{"formula": "C4H8N2O3", "sg": "P21, no. 4", "xc": "r2SCAN+rVV10", "stiffness coefficient c46 [GPa]": 1.2}